DFT results

Q: What does r2SCAN meta-GGA give for the Ti-Ag compound Ti5Ag (#65) (remark: metallic, and in good metals electrons carry most of the heat)?
A: The Pugh's ratio B/G is 2.48, the longitudinal acoustic velocity is 5.62 km/s, the transverse elastic wave velocity vt is 2.88 km/s, the mean sound velocity vm is 3.22 km/s, the Debye temperature is 371 K and the minimum lattice thermal conductivity is 0.94 W m-1 K-1.

Task: estimate the r2SCAN meta-GGA result for ZnSbF5 (Cc).
Answer: Pugh's ratio B/G 1.28, longitudinal acoustic velocity 2.83 km/s, transverse elastic wave velocity vt 1.75 km/s, mean sound velocity vm 1.93 km/s, Debye temperature 233 K and minimum lattice thermal conductivity 0.58 W m-1 K-1